crystal, symmetry, method, electron effective mass for density of states calculations [m₀], conduction-band effective DOS at 300 K [cm⁻³], energy separation between the two lowest conduction bands [eV], mh* [m₀], mh* (DOS) [m₀], valence band effective density of states Nv at 300 K [cm⁻³]
BaCuBSe3, C2/m, r²SCAN+rVV10, 0.96, 2.3e+19, 1.01, 0.68, 2.2, 8.2e+19